Calculated properties

La2AuSn2 (space group #12)
functional: r²SCAN
elastic constant (C44): 50.0 GPa
elastic constant (C55): 26.7 GPa
elastic constant (C66): 37.2 GPa
elastic constant (C15): -2.4 GPa
elastic constant (C25): 7.7 GPa
elastic constant (C35): 4.3 GPa

BaRuO4F (space group #2)
functional: r²SCAN
elastic constant (C45): -0.3 GPa
elastic constant (C46): 5.4 GPa
elastic constant (C56): 0.6 GPa

LaRh2B2C (space group #139)
functional: r²SCAN
elastic constant (C11): 260 GPa
elastic constant (C12): 191 GPa
elastic constant (C13): 141 GPa
elastic constant (C33): 312 GPa
elastic constant (C44): 45.7 GPa
elastic constant (C66): 139 GPa

Rb3Co(CN)6 (space group P21/c)
functional: r²SCAN
elastic constant (C11): 21.9 GPa
elastic constant (C12): 15.2 GPa
elastic constant (C13): 13.3 GPa
elastic constant (C22): 27.6 GPa
elastic constant (C23): 12.6 GPa
elastic constant (C33): 35.7 GPa

AuSe2 (space group P21/m)
functional: r²SCAN
elastic constant (C44): 19.6 GPa
elastic constant (C55): 8.3 GPa
elastic constant (C66): 17.3 GPa
elastic constant (C15): 1.6 GPa
elastic constant (C25): 0.2 GPa
elastic constant (C35): 3.9 GPa

SrCaCu (space group #12)
functional: r²SCAN
elastic constant (C44): 15.3 GPa
elastic constant (C55): 12.5 GPa
elastic constant (C66): 13.7 GPa
elastic constant (C15): -1.9 GPa
elastic constant (C25): 0.2 GPa
elastic constant (C35): 8.0 GPa

Ag2Mg2TeO6 (space group #12)
functional: r²SCAN
elastic constant (C46): -0.4 GPa

Bi3InS6 (space group #36)
functional: r²SCAN+rVV10
elastic constant (C44): 18.9 GPa
elastic constant (C55): 13.5 GPa
elastic constant (C66): 13.1 GPa

Ca8PdAu2 (space group #12)
functional: r²SCAN
elastic constant (C11): 50.8 GPa
elastic constant (C12): 20.3 GPa
elastic constant (C13): 20.8 GPa
elastic constant (C22): 41.2 GPa
elastic constant (C23): 21.4 GPa
elastic constant (C33): 37.7 GPa

CrPd2Cu (space group #123)
functional: r²SCAN
elastic constant (C11): 219 GPa
elastic constant (C12): 114 GPa
elastic constant (C13): 143 GPa
elastic constant (C33): 192 GPa
elastic constant (C44): 93.1 GPa
elastic constant (C66): 70.1 GPa

Ta3VMo8 (space group #71)
functional: r²SCAN
elastic constant (C11): 392 GPa
elastic constant (C12): 207 GPa
elastic constant (C13): 156 GPa
elastic constant (C22): 396 GPa
elastic constant (C23): 156 GPa
elastic constant (C33): 432 GPa

Zr2Co2Sn (space group #65)
functional: r²SCAN
elastic constant (C44): 66.5 GPa
elastic constant (C55): 52.7 GPa
elastic constant (C66): 76.9 GPa

Ca2MnTaO6 (space group #11)
functional: r²SCAN+U
elastic constant (C46): 5.1 GPa

Ca4Cu3In (space group #25)
functional: r²SCAN
elastic constant (C44): 21.1 GPa
elastic constant (C55): 21.6 GPa
elastic constant (C66): 25.1 GPa

MnAl3 (space group #139)
functional: r²SCAN
elastic constant (C11): 148 GPa
elastic constant (C12): 69.7 GPa
elastic constant (C13): 58.4 GPa
elastic constant (C33): 162 GPa
elastic constant (C44): 79.6 GPa
elastic constant (C66): 91.1 GPa

La8AuGe5 (space group I-4)
functional: r²SCAN
elastic constant (C11): 88.7 GPa
elastic constant (C12): 41.0 GPa
elastic constant (C13): 31.3 GPa
elastic constant (C33): 86.4 GPa
elastic constant (C44): 20.8 GPa
elastic constant (C66): 15.4 GPa

Y3Co8Sn4 (space group P63mc)
functional: r²SCAN
elastic constant (C11): 182 GPa
elastic constant (C12): 90.2 GPa
elastic constant (C13): 65.4 GPa
elastic constant (C33): 195 GPa
elastic constant (C44): 43.3 GPa

PdAuF6 (space group #14)
functional: r²SCAN
elastic constant (C46): -7.5 GPa

Sc6InAl (space group #123)
functional: r²SCAN
elastic constant (C11): 112 GPa
elastic constant (C12): 43.3 GPa
elastic constant (C13): 42.9 GPa
elastic constant (C33): 111 GPa
elastic constant (C44): 51.3 GPa
elastic constant (C66): 52.4 GPa

ScPdAl3 (space group #62)
functional: r²SCAN
elastic constant (C44): 64.6 GPa
elastic constant (C55): 31.0 GPa
elastic constant (C66): 55.6 GPa

Pd4Si (space group #43)
functional: r²SCAN
elastic constant (C44): 29.8 GPa
elastic constant (C55): 27.1 GPa
elastic constant (C66): 49.4 GPa

CrAu6In (space group #123)
functional: r²SCAN
elastic constant (C11): 154 GPa
elastic constant (C12): 117 GPa
elastic constant (C13): 121 GPa
elastic constant (C33): 152 GPa
elastic constant (C44): 31.9 GPa
elastic constant (C66): 19.3 GPa

Y3AlO6 (space group #36)
functional: r²SCAN
elastic constant (C11): 271 GPa
elastic constant (C12): 80.0 GPa
elastic constant (C13): 94.7 GPa
elastic constant (C22): 252 GPa
elastic constant (C23): 95.9 GPa
elastic constant (C33): 316 GPa

La8CoPt2 (space group C2/m)
functional: r²SCAN
elastic constant (C46): -2.2 GPa